Computed values

Formula & Symmetry & Theory & Calculated minimum vertical band gap [eV] \\
\hline
Cs2TiF6 & Fm-3m & DFT-LDA & 5.288 \\